Calculated properties

formula & space group & method & longitudinal piezoelectric e constant maximised over direction [C m⁻²] & maximum longitudinal piezoelectric coefficient d_33* [pC/N] & max. shear d coefficient [pC/N] & hydrostatic piezoelectric strain coefficient (magnitude) [pC/N] & longitudinal g_max [mV m/N] & highest electromechanical coupling constant K² (thickness mode) [%] \\
\hline
BaAl₂O₄ & #40 & DFT-r2SCAN & 0.63 & 6.8 & 8.7 & 0.6 & 78.5 & 3.7 \\